formula	space group	system	functional	remark	result
gas-phase dissociation MoCl4(NMe2)⁻ → MoCl4 + NMe2⁻	-	-	ωB97M-V//ωB97X-D3(BJ)	not checked against measurements	ΔE_diss(0 K) 4.93 eV
pristine AlN (10-10) facet	-	Ru atom (bonded to 5 C, and to 2 N and 2 Al of the surface) of intact adsorbed RuCp2, surface coverage 1.08 nm⁻²	HSE06 ΔSCF on r2SCAN+rVV10 geometries	not checked against measurements; partly dissociated, with a bond stretched by over 18%; less sure for a transition metal in a compound	core-level Ru 3d5/2 binding-energy shift (relative to Ru bonded to 10 C in gaseous RuCp2) 0.53 eV
(2×1)-reconstructed Si(100) surface with each dimer atom capped by one H	-	N atom (in N2, which has no bond to the surface; bonded to N; one of 2 alike) of reacted N2O (split into N2 (with no bond to the surface) and O (on Si)), surface coverage 0.85 nm⁻²	r2SCAN+rVV10	other products may be lower	d(N–N) 1.09 angstrom; z coordinate relative to the highest non-hydrogen atom of the slab without adsorbate 3.5 angstrom
pristine copper (111) substrate	-	Br atom (bonded to Ti, and to Cu of the surface; one of 2 alike) of intact adsorbed TiBr4, surface coverage 1.14 nm⁻²	r2SCAN on r2SCAN+rVV10 geometries	-	atoms-in-molecules (AIM) charge on Br in the ground state -0.53 e; Q_Bader of Br (final state, incl. core-hole charge) 0.00 e; gain in QTAIM electron population of the adsorbate due to the core hole (exaggerates the charge transfer) 0.67
InGaZnO4 quenched into the amorphous state at 3 K ps⁻¹	-	Zn atom (bonded to 4 O at 1.89 to 2.04 Å), pristine, quenched model 4	r2SCAN	such values missed their lab check; a learned potential made the glass	zinc-67 quadrupolar coupling C_Q 19.9 MHz; asymmetry ηQ of the quadrupole coupling tensor 0.63
initially bare Ru(0001), after adsorbing 11.9 Cl per nm²	-	removal of one surface atom as RuCl4(g), 0.76 nm² cell	RPBE//r2SCAN+rVV10	not checked against measurements; an upper bound	ΔE_removal at the most favorable site found, with any ligands drawn from the surface 0.42 eV
bulk solid Cr(C6H6)(CO)3	-	molecular solid, space group: P21/m, formula units per primitive cell: 2	rev-vdW-DF2	this method missed its lab check on differences between like compounds; melting and decomposition are ignored; this method overstates metal-organics' vapor pressures, on average over tenfold; this functional's sublimation energies depend on the pseudopotentials	log10 of the vapor pressure in Pa at 25 °C -1.5; log10 of the vapor pressure in Pa at 50 °C -0.2; log10 of the vapor pressure in Pa at 100 °C 1.8; log10 of the vapor pressure in Pa at 150 °C 3.4; equilibrium sublimation temperature at p = 1 Torr 382 K
dissociation of adsorbed RuI3 into adsorbed RuI2 and adsorbed I on the Ru/Si-terminated (110) surface of CsCl-type RuSi	-	-	harmonic transition-state theory on r2SCAN+rVV10//rev-vdW-DF2	the same calculation in rev-vdW-DF2 missed its lab check on barriers	log10 of the rate constant of the forward reaction in s⁻¹ at 200 °C 10.5; log10 of the rate constant of the forward reaction in s⁻¹ at 300 °C 10.8; log10 of the rate constant of the forward reaction in s⁻¹ at 400 °C 11.0; log10 of the reverse rate coefficient in s⁻¹ per surface site at 300 °C, for unit coverages of the reacting species 10.4
reaction CH3NH2* → CH2NH2* + H* on Si-terminated ZrSi2(021) (axes c < a < b)	-	-	RPBE//rev-vdW-DF2	not checked against measurements	energy of reaction with all species adsorbed separately -0.46 eV
wurtzite Al0.67Sc0.33N containing 8.33 at.% gallium relative to total cations	-	zero external stress, random alloy modelled by one Al28Sc16Ga4N48 SQS, no domain walls	r2SCAN+rVV10	not checked against measurements	stiffness tensor element c11 309 GPa; stiffness tensor element c12 151 GPa; stiffness tensor element c13 133 GPa; stiffness tensor element c33 211 GPa; stiffness tensor element c44 99 GPa
hydrogenated amorphous silicon carbide (SiC:H) with 42% H (modelled as Si40C44H60)	-	reaction Si-C + H2 → Si-H + H-C of one molecule with one Si-C bond, at one 2.1 Å bond picked for a low product, with the attacked Si bonded to 4 C, and the leaving C to 4 Si at angles of 98°, 109° and 128° to the bond	PBE0-D3(BJ) on r2SCAN+rVV10 geometries	not checked against measurements; the glass is a bond-switching model	energy of the unreacted molecule adjacent to the bond vs. the isolated molecule and guest-free glass 0.77 eV
B at the Σ19 (116)[1-10] symmetric tilt grain boundary in bcc Mo	-	one solute atom per 0.61 nm²	PBEsol	only its sign in r2SCAN was checked against measurements	Rice-Wang change in work of separation per solute atom, solute at its most stable site on either fracture surface (negative if embrittling) 0.40 eV
vapor-phase conversion of MoO2F2 and SiH2Cl2 into MoO2ClF and SiH2ClF by exchange of ligands	-	-	PBE0-D3(BJ)//ωB97X-D3(BJ)	not checked against measurements	molar reaction enthalpy ΔrH at T = 298 K -42.0 kJ mol⁻¹
amorphous Ga-Zn oxide (Ga:Zn = 5:1)	-	Ga atom (neighbours O at 1.83, 1.85 and 1.95 Å; nearest metal Ga at 3.02 Å; 1.55 Å from the defect) with the most spin in its sphere at an O vacancy (charge +1; the missing O was bonded to 3 Ga and 1 Zn; nearest metals Ga at 1.6 Å, Zn at 2.2 Å, Ga at 2.5 Å, Ga at 2.5 Å and Ga at 3.2 Å)	LAK on r2SCAN geometries	a learned potential made the glass; this form is never the stable one in HSE06	Ns↑ − Ns↓ in the atom's PAW sphere 0.176 electrons; p contribution to the atom's net spin in its projector augmented-wave (PAW) sphere 0.123 electrons; l = 2 spin population in the atom's PAW augmentation sphere -0.001 electrons
α-cristobalite SiO2(101) with 4.9 single silanols per nm²	-	band of the O-H stretch of OH bonded to Hf (the 2nd highest in wavenumber of 3 such; one mode per cell) at the reacting site before the step Hf-O-H* + SiCl4 → Hf-O-SiCl3* + HCl (earlier: HfCl4 binds at O-H and loses Cl as HCl, then H2O replaces the grafted group's Cl with OH, releasing HCl (three times)), 1.6 nm² cell	PBEsol	not checked against measurements; rough, from few k-points	in-plane IR intensity per cell (x + y) 140 km/mol
OSG (SiCOH) with one methyl group per three Si atoms (modeled as Si30C10O55H30)	-	reaction Si-O + NH3 → Si-NH2 + H-O of one molecule with one Si-O bond, single representative site in the absence of the molecule, bond length 1.62 Å, bond angle 137° at O, nearest neighbors 4 O for the attacked Si and 2 Si for the leaving O	r2SCAN+rVV10	the glass is a bond-switching model	Bader effective charge of the Si being attacked 3.27 e; QTAIM charge of the leaving O atom -1.63 e
the reaction H2O* + I* → HI* + OH* on Si-terminated hexagonal MoSi2(10-11)	-	-	harmonic transition-state theory on RPBE//rev-vdW-DF2	-	log10 of the reverse rate coefficient in s⁻¹ per surface site at 300 °C, for unit coverages of the reacting species 9.2
the reaction SiClN(C(CH3)(NCH(CH3)2))(CH(CH3)2)* → SiN(C(CH3)(NCH(CH3)2))(CH(CH3)2)* + Cl* on Si-terminated NiSi2(111)	-	-	r2SCAN+rVV10//rev-vdW-DF2	the same calculation in rev-vdW-DF2 missed its lab check	activation energy (Ea) relative to the adsorbed reactant state 0.64 eV
a-Al2O3 with an OH site density of 7.2 sites/nm²	-	reaction Ru(tmm)(CO)3 → Ru(tmm)(CO)2* + CO (Ru(tmm)(CO)3 = tricarbonyl(trimethylenemethane)ruthenium) at a full inhibitor layer of bis(dimethylamino)dimethylsilane (bound by SiMe2(NMe2)2 + H* → SiC4H12N* + C2H7N; 1.8 per nm²), less one molecule per cell,, 1.11 nm² of surface per supercell	optB88-vdW//r2SCAN+rVV10	not checked against measurements; one patch of a glass that a learned potential made; the slab has a lower form	ΔE, separated reactants → adsorbed products -0.13 eV; ΔEr for non-interacting reactants going to non-interacting products 0.30 eV
hexagonal GaN	-	H_i–Mg_Ga pair, charge 0, Cs symmetry, local vibrational mode: the highest of 4, mainly a stretch of N-H	HSE06 at r2SCAN's lattice	-	harmonic frequency 3344 cm⁻¹
HfO2 in the polar orthorhombic Pca2_1 phase	-	(011) thin film under +1% epitaxial strain, equal biaxial, single-domain, Cartesian 1 along the longest lattice vector, 3 along +P with fluorite as the zero of polarization	PBEsol	not checked against measurements	piezoelectric constant e33 -1.42 C/m²; piezoelectric constant e31 -2.01 C/m²; piezoelectric constant e32 -1.55 C/m²; piezoelectric constant e15 -0.36 C/m²; piezoelectric constant e24 0.63 C/m²
single-layer MoS2 with 11.5 adsorbed O atoms per nm²	-	periodic surface cell, 1.40 nm² in area	r2SCAN+rVV10	a rebuilt layer, which a real surface needn't reach	shift of the vacuum level from the unmodified surface, relative to the potential deep in the slab 1.30 eV
indium nitride InN	No. 186	inversion boundary (IDB* model) with (10-10) boundary plane, in-plane biaxial strain of +2% (positive = tensile), periodic array with 30 Å spacing	HSE06 on r2SCAN geometries	not checked against measurements; a shift away from the gap comes only from the repetition	computed BGN -0.020 eV; valence-band offset relative to the perfect crystal (positive when the edge is higher) 0.001 eV; E_CBM − E_CBM(perfect crystal) 0.021 eV
aqueous cleavage of the Si-H bond of Si(OSiH3)3-H (a cluster model of silicon's native oxide) by HF with acetic acid	-	with 3 extra water molecules treated explicitly, 1 mol L⁻¹ preassembled etchant, via an associative pathway	LC-ωPBE-D3(BJ)/SMD//B3LYP-D4	this method missed its lab check; the change with temperature is unreliable	base-10 logarithm of the per-bond Eyring rate in s⁻¹ at 80 °C and a pre-associated etchant concentration of 1 mol L⁻¹ -1.1
wurtzite AlN:Hf with 18.8% cation-site substitution and 6.25% of cation sites vacant for charge compensation	-	stress-free, single Al36Hf9N48 special quasirandom structure, collective polarization reversal through the hexagonal-BN-like intermediate	PBEsol	the same calculation in r2SCAN+rVV10 missed its lab check; real films switch at far lower fields	theoretical intrinsic coercivity from the steepest slope of the polarization-reversal path, forward 10.0 MV/cm; intrinsic coercive field from the maximum slope of the switching path, backward 11.4 MV/cm
titanium silicide TiSi	No. 62	(1 1 1) surface plane, outer planes as cut: Ti/Si/Si/Ti at depths of 0.0/0.6/1.0/1.6 Å, axes: 6.5 × 3.6 × 5.0 Å	RPBE//rev-vdW-DF2	not checked against measurements	work function Φ 3.37 eV
tetragonal (P42/nmc) HfO2 doped with 12.5 at.% Sn (cation basis)	-	zero pressure, one Hf28Sn4O64 SQS	r2SCAN+rVV10	the tetragonal cell is distorted, and is tetragonal only on average	volumetric mass density 10.077 g/cm³; effective polar phonon wavenumber 204 cm⁻¹
clean (110) surface of tungsten	-	reaction [C5H14NSi]* + Hf(NMe2)4 → NMe2* + [C5H14NSi]Hf(NMe2)3* (Hf(NMe2)4 = tetrakis(dimethylamido)hafnium) at a full inhibitor layer of (dimethylamino)trimethylsilane (bound by SiMe3(NMe2) → SiC5H14N* + ½ H2; 2.0 per nm²), 1.48 nm² supercell, gas pressure 10 Pa	transition-state theory on rev-vdW-DF2//r2SCAN+rVV10	not checked against measurements; the product can fall back, so it assumes a further step that takes 1 s; with estimated vibrations	log10 of the net turnover frequency in s⁻¹ at 150 °C, neglecting competing reactions -29.3; log10 of the net turnover frequency in s⁻¹ at 250 °C, neglecting competing reactions -25.0; log10 of the net turnover frequency in s⁻¹ at 350 °C, neglecting competing reactions -22.6
amorphous In-Zn-O with In:Zn = 1:5	-	O atom (of a hydroxyl; neighbours Zn at 1.99 Å (which has 4 O), Zn at 2.00 Å (4 O), Zn at 2.08 Å (4 O); H at 0.977 Å; 0.98 Å from the defect) at interstitial H (charge +1; as a hydroxyl; nearest metals Zn at 2.5 Å, Zn at 2.5 Å, Zn at 2.5 Å, Zn at 2.6 Å and Zn at 2.7 Å)	HSE06 on r2SCAN geometries	such values missed their lab check; a learned potential made the glass	electric quadrupole coupling constant C_Q of the O-17 nucleus -5.69 MHz; asymmetry ηQ of the quadrupole coupling tensor 0.22
N,N'-dimethylacetamidinate (Me-amd) dissociation Al(Me-amd)I2* → AlI2* + Me-amd* on Al/Ir-terminated IrAl(110)	-	Me-amd: N,N'-dimethylacetamidinate	harmonic transition-state theory on rev-vdW-DF2	this method missed its lab check on barriers	log10 of the reverse rate coefficient in s⁻¹ per surface site at 300 °C, for unit coverages of the reacting species 11.9; log10 γ at 300 °C, γ = reaction probability per gas-surface collision 0.0
gaseous WO2Br2	-	10 Pa partial pressure, N2 buffer gas at 100 Pa	unimolecular rate theory on r2SCAN-D4//PBE0-D3(BJ)	the same calculation in ωB97M-V missed its lab check on main-group rates	log10 of an upper bound on the summed rates of all one-step unimolecular decomposition channels in s⁻¹ at 100 °C -37.9; log10 of an upper bound on the summed rates of all one-step unimolecular decomposition channels in s⁻¹ at 200 °C -26.7; log10 of an upper bound on the summed rates of all one-step unimolecular decomposition channels in s⁻¹ at 300 °C -19.6; log10 of an upper bound on the summed rates of all one-step unimolecular decomposition channels in s⁻¹ at 400 °C -14.6
amorphous In-Ga-Zn-O (In:Ga:Zn = 1:3:6)	-	H atom (of a hydroxyl; nearest O at 1.002 and 1.61 Å; its O has Zn at 2.02 Å (which has 4 O), In at 2.20 Å (6 O), In at 2.26 Å (6 O)) at interstitial H (charge -1; as a hydroxyl; nearest metals Zn at 2.4 Å, Zn at 2.7 Å, In at 2.7 Å, In at 2.7 Å and In at 2.8 Å)	HSE06 on r2SCAN geometries	such values missed their lab check, which had only other elements; a learned potential made the glass; metals trap two of the electrons, and in HSE06 such forms are almost never as stable as charge +1; includes a lasting rearrangement of the glass	NQCC C_Q for ²H 0.185 MHz; asymmetry ηQ of the quadrupole coupling tensor 0.04